Simulation summary

When the vapor-phase ligand metathesis of Rh(CH2CHCH2)3 with BCl3 giving Rh(CH2CHCH2)2Cl and BCl2CH2CHCH2 is calculated with PBE0-D3(BJ)//ωB97X-D3(BJ) (remark: not checked against measurements), the transition-state enthalpy at 298 K (relative to the separated reactants, singlet path, step 1 of 2) is -15.5 kJ/mol. When a C atom (bonded to 3 H and C; one of 2 alike) of gaseous diethoxy(methyl)silane (SiHMe(OEt)2) (single molecule in vacuum) is calculated with r2SCAN on r2SCAN+rVV10 geometries, the Bader charge of C (ground state) is 0.07 e and the Bader charge of C (with the core hole, counting its charge) is -1.11 e. When a vacancy of Si in HfSiO4 [I41/amd] (charge 0, spin 1, about C1 symmetry) is calculated with HSE06 (remark: such values missed their lab check; a lower, rearranged state exists; the state is in doubt; not corrected for spin contamination), the zero-field splitting D (spin-spin part only) is 55133 MHz and the size of the zero-field splitting E (spin-spin part only) is 291 MHz. When the gas-phase dissociative electron attachment e⁻ + TiCpF2 → TiCpF⁻ + F is calculated with PBE0-D3(BJ)//ωB97X-D3(BJ) (remark: not checked against measurements; a ground state's spin is unsure), the thermochemical threshold energy at 0 K is 5.52 eV. We ran PBEsol + non-self-consistent spin-orbit coupling on rescaled r2SCAN geometries on a freestanding NW (wire axis ∥ [100], D = 1.01 nm) of W [Im-3m, cubic] (longitudinal transport at 300 K, 16 atoms per period) (remark: not checked against measurements) and found that its ballistic conductance is 10.6 G₀, its ballistic conductance per cross-sectional area is 1.03 ×10¹⁵ S/m², its ratio to the bulk's ballistic conductance per area is 1.15 and its ratio to the bulk's conductivity (at the same constant relaxation time) is 0.684. We ran r2SCAN+rVV10 on the 180° domain wall on the (21-30) plane in wurtzite Al0.954B0.046N (IDB* domain wall, kink-to-kink distance 2½ cells, step carried by the kinks already present, one random site decoration over 216 sites) and found that its mean bond length of Al (inside a domain) is 1.887 Å, its mean bond length of B (inside a domain) is 1.663 Å, its mean bond length of Al (at the wall) is 1.880 Å and its mean bond length of B (at the wall) is 1.652 Å. When interstitial O in amorphous In-Ga oxide (In:Ga = 1:2) (mean over sites, Fermi level at the conduction band minimum, against ½O2) is calculated with HISS (remark: a learned potential made the glass; not checked against measurements, and a related check on crystals missed), the formation energy (charge 0) is 0.95 eV and the formation energy (charge -2) is -2.29 eV. We ran r2SCAN+rVV10 on wz-Al0.75Sc0.25N with Ti and compensating vacancies on 12.5% and 4.17% of the cation lattice sites, respectively (cell and ions relaxed to zero stress, single Al28Sc12Ti6N48 SQS cell) (remark: not checked against measurements) and found that its lattice constant a is 3.299 Å and its lattice constant c is 4.776 Å.